Computed values

At the r²SCAN level, orthorhombic ordered In0.8Ga0.2As0.2P0.8 in Imm2, #44 (remark: without LO-TO splitting) shows a highest optical phonon frequency at Γ of 343 1/cm. According to PBEsol, 2H-CuO2Sc in P6_3/mmc, #194 (+1.12% shear strain between [0001] and [11-20]) (remark: without LO-TO splitting) has a highest optical phonon frequency at Γ of 740 1/cm.